First-principles data

Calculations on a (010) slab of NaBeB$_3$O$_6$ (space group Pna2$_1$, orthorhombic) (O-terminated, with Be beneath, from the bulk band edges) with HSE06 yield an E$_{vac}$ − E$_{VBM}$ of 8.5 eV. With r2SCAN, we obtain for the (010) surface of La2SnS5 (space group Pbam) (ending in half a plane of SnS over S, from the bulk band edges) an E$_{vac}$ − E$_{VBM}$ of 5.2 eV. With HSE06, we obtain for the (110) surface of AgInSeS (space group Cc) (ending in S over In, S and In, from the bulk band edges) an E$_{vac}$ − E$_{VBM}$ of 6.4 eV. Calculations on the (10-1) surface of CaY2Te2Se2 (space group P2/m) (ending in half a plane of YSe2 over Te, from the bulk band edges) with r2SCAN+rVV10 yield an E$_{vac}$ − E$_{VBM}$ of 5.9 eV. With r2SCAN, we obtain for a (102) slab of Ba$_2$SrO$_3$ (space group Fddd, orthorhombic) (BaSrO$_2$-terminated, with Ba$_2$O$_2$ beneath, from the bulk band edges) an E$_{vac}$ − E$_{VBM}$ of 3.3 eV. With r2SCAN+U, we obtain for a (100) slab of WSi$_2$O$_6$ (space group C2/c, monoclinic) (O-terminated, with W beneath, from the bulk band edges) an E$_{vac}$ − E$_{VBM}$ of 5.6 eV. With HSE06, we obtain for a (001) slab of tetragonal perovskite SrHfO$_3$ (SrO-terminated, with HfO$_2$ beneath, from the bulk band edges) an E$_{vac}$ − E$_{VBM}$ of 5.1 eV. With HSE06, we obtain for a (110) slab of CuHg$_2$AlTe$_4$ (space group Pmn2$_1$, orthorhombic) (CuTe-terminated, with HgTe beneath, from the bulk band edges) an E$_{vac}$ − E$_{VBM}$ of 5.2 eV.